DFT results

| Crystal | Symmetry | Case | Method | Remark | Result |
|---|---|---|---|---|---|
| iron pyrite (FeS2) | - | (001)-oriented surface, 5.3 Å film | GGA-PBE | doubtful: it includes the strain energy of another functional's geometry | surface formation energy 1.09 J/m² |
| ordered LiCl0.5Br0.5(110) surface | P4/mmm | 10.7 Å film | PBE+D3(BJ) | - | surface formation energy 0.28 J/m² |
| WMoO4 | Cm | sheet, 5 layers | PBE+D3(BJ) | - | average nearest-neighbour interatomic distance 2.030 Å; vertical distance between the top and bottom atoms 22.46 Å; average interlayer spacing 4.998 Å |
| AlIn3P4 | P-43m | - | PBE+D4 | - | transverse wave speed cT in a polycrystalline solid 2.834 km s⁻¹; Debye temperature from elastic constants 326.1 K |
| TiSiC2(11-20) surface | P3m1 | 6.5 Å film | HSE | - | E_vac − E_VBM 4.65 eV |
| double perovskite Ba2YNbO6(110) surface | - | 12.0 Å film | r²SCAN | - | electron affinity 2.44 eV |
| Sn3SSe2(10-10) surface | P-3m1 | 14.4 Å film | GGA-PBE | - | calculated band gap 0.23 eV |
| Ge2Sc2Te5 | P-3m1 | - | SevenNet-l3i5 (machine-learned potential) | doubtful: it includes the strain energy of another functional's geometry | E_form -0.67 eV per atom |